ThRh2Si2 (space group I4/mmm, tetragonal), +2.4% (100) biaxial strain | PBEsol | lowest zone-center optical phonon frequency (negative if imaginary): 110.2 cm^-1
CoCu (space group Cmmm) | PBE | mean density of states in a window of roughly ±0.2 eV centred on EF: 0.969 states/eV per atom | Fermi velocity averaged over the Fermi surface: 3.429 10⁵ m/s | DOS spin polarization near EF: -66.19 % | highest spin moment of any atom: 1.689 Bohr magnetons
In4Te2SeS (space group Cm, monoclinic) | PBEsol | mean atomic volume: 28.2 Å³ per atom
Sr2TiSnO6 (space group C2/m, monoclinic) | PBE | formation energy: -2.68 eV per atom
Co3Fe (space group Pm-3m, cubic) | PBE | Debye characteristic temperature from elastic data: 474.0 K
Pb2AlNbO6 (space group P4/mmm, tetragonal), -1% (001) biaxial strain | PBE | calculated smallest valence-to-conduction band gap at the same k-point: 1.005 eV
CuGaSTe (space group I212121, orthorhombic), -2.4% (010) biaxial strain | r²SCAN | calculated electronic band gap: 0.62 eV
SnCdS2 (space group R-3m) | PBEsol | mass density: 5.620 g/cm³ | average nearest-neighbor distance: 2.764 angstrom | a-axis length: 3.976 angstrom | cell parameter along the c axis: 19.12 angstrom | mean distance d_avg of the 6 nearest atoms from the Cd site: 2.731 angstrom
BaCaMn2O6 (space group P-6m2, hexagonal) | PBEsol (remark: not the ground state) | highest spin moment of any atom: 2.437 Bohr magnetons
TaNb3Sb4 (space group Cm) | PBEsol (remark: doubtful: it includes the strain energy of another functional's geometry) | formation energy: -0.17 eV per atom
Mo2S2SeTe (space group P3m1, trigonal) | PBE+rVV10L | effective mass of electrons: 0.66 m₀
InGaSb2 (space group P3m1, trigonal) | PET-MAD-S 1.6 (machine-learned potential) (remark: without LO-TO splitting) | top zone-centre optical mode: 204 cm^-1